Calculations on an I atom (bonded to 3 Cu of the surface; one of 4 alike) of reacted SnI4 (split into I2Sn (on Cu) and 2 × I (on Cu)) on adsorbate-free Cu(111) (coverage 1.14 per nm²) with r2SCAN on r2SCAN+rVV10 geometries (remark: other products may be lower) yield a Bader charge of I (ground state) of -0.35 e, a Bader charge of I (with the core hole, counting its charge) of 0.03 e, an adsorbate's gain of Bader electrons with the core hole (which overstates the charge transfer) of 0.76 and a range of the initial-state I 3d5/2 shifts over the like atoms (highest less lowest) of 0.21 eV.
Calculations on I trapped at a vacancy of Al in Al3Sc [Pm-3m] (I next to 4 Sc and 8 Al) with r²SCAN yield a Bader charge of I of -1.12 e and a Bader volume of I of 28.5 Å³.